First-principles data

1. ZnRh4O8 (space group Imm2), (111) surface: DFT-r2SCAN surface energy σ 1.22 J m-2
2. TiP2 (space group Pnma), (1 0 2)-oriented surface: DFT-r2SCAN surface energy σ 1.25 J m-2
3. La6MoSb2 (space group P-62m), (21-30) surface: DFT-r2SCAN surface energy σ 0.74 J m-2
4. monoclinic Sr2ZnWO6, (1 1 2)-oriented surface: DFT-r2SCAN surface energy σ 1.09 J m-2
5. YIn2(PO4)3 (space group Imma), (0 1 0)-oriented surface: DFT-r2SCAN surface energy σ 0.67 J m-2
6. Rb6Li2Cu4Te3S3 (space group Amm2), (1 0 0)-oriented surface: DFT-r2SCAN (remark: perhaps lowered by a distortion) surface energy σ 0.25 J m-2
7. KSn2I4Br (space group P21/c), (1 1 1)-oriented surface: DFT-r2SCAN (remark: perhaps lowered by a distortion) surface energy σ 0.10 J m-2
8. RuSiAsP (space group Pnma), (301) surface: DFT-PBEsol surface energy σ 1.56 J m-2
9. NaSn6Ge24TcTe32 (space group Cm), (0 0 1)-oriented surface: r2SCAN+rVV10 surface energy σ 0.36 J m-2
10. Sr2ZrTiN4 (space group P4/nmm), (100) surface: DFT-r2SCAN surface energy σ 1.18 J m-2
11. PtCuAl4 (space group P4/mmm), (2 0 1)-oriented surface: DFT-r2SCAN surface energy σ 1.49 J m-2
12. Pt3GaGe5 (space group P3m1), (10-12)-oriented surface: DFT-r2SCAN surface energy σ 0.81 J m-2
13. V3Ga2N2 (space group P-6m2), (0001)-oriented surface: DFT-r2SCAN surface energy σ 1.35 J m-2
14. Cu2ZnGeTe2S2 (space group P1), (0 1 0)-oriented surface: r2SCAN+rVV10 surface energy σ 0.61 J m-2
15. Nb2Co3Ge (space group P63/mmc), (20-21)-oriented surface: DFT-r2SCAN surface energy σ 2.48 J m-2
16. GdY17Ga6O36 (space group P1), (1 1 -1)-oriented surface: DFT-r2SCAN surface energy σ 1.12 J m-2